{"formula": "tetragonal Zr₂WSi₂", "sg": "P4/mbm, tetragonal", "case": "(110) surface plane, top layer half a layer of Si, then Zr and, on the other side, top layer half a layer of Si, then Zr₂Si₂", "xc": "r2SCAN", "average surface energy [J/m²]": 2.57, "mean direction-averaged surface stress (tensile positive) [N/m]": 2.5}
{"formula": "orthorhombic CdZnS₂", "sg": "Pmc2₁, orthorhombic", "case": "N on the S site (N_S), site 2b at 0.5 0.35 0.85", "xc": "r2SCAN with HSE06 band edges", "number of singly occupied orbitals in the +2 charge state": 1, "number of singly occupied orbitals in the +1 charge state": 0.00, "number of singly occupied orbitals in the 0 charge state": 1, "number of singly occupied orbitals in the -1 charge state": 0.00}